First-principles data

SrN (C2/m), (001) surface, 13.3 Å film by BEEF-vdW -> D(E) averaged from about 0.2 eV below to about 0.2 eV above E_F 0.698 states/eV per atom
CaAuAl (P4/nmm), (100) surface, 19.3 Å film by MS-B86bl -> D(E) averaged from about 0.2 eV below to about 0.2 eV above E_F 0.495 states/eV per atom